| crystal | space group | functional | mean combined spin moment of each Fe atom and the polarization it induces [μ_B] |
|---|---|---|---|
| AlFeV₆ | Amm2 | DFT-r2SCAN | 1.68 |